DFT results

LAK on r2SCAN geometries run on a-InGaZnO₄ at a low density of 5.24 g/cm³, O atom (neighbours Ga at 1.94 Å (which has 5 O), Zn at 1.95 Å (4 O), In at 2.21 Å (5 O), In at 2.33 Å (4 O); 4.62 Å from the defect) at an O vacancy holding two H (charge +1; as one H on metal and a hydroxyl; the missing O was bonded to 1 In, 1 Ga and 1 Zn; nearest metals Ga at 1.7 Å, Zn at 2.0 Å, Zn at 2.9 Å, In at 3.0 Å and In at 3.6 Å) (remark: not checked against measurements; a learned potential made the glass) finished: ¹⁷O isotropic hfcc = -62.6 MHz, oxygen-17 principal hyperfine parameter A of smallest magnitude = -54.2 MHz, ¹⁷O hyperfine principal value (intermediate in magnitude) = -54.6 MHz, largest-magnitude ¹⁷O A-tensor principal component = -79.0 MHz